DFT results

- zinc blende InP, point defect Cl_P, charge +2, atom: In with 3 P at 2.51 Å and 1 Cl at 2.87 Å, 2.9 Å from the defect: r2SCAN ΔSCF (remark: such values missed their lab check, which had only other elements; one k-point can split like atoms by about 0.3 eV) In 3d core-level shift (CLS) referenced to the ideal bulk crystal 1.03 eV, initial-state contribution to the In 3d core-level shift relative to the perfect crystal 0.97 eV, screening contribution to the In 3d binding-energy shift with respect to the pristine crystal 0.06 eV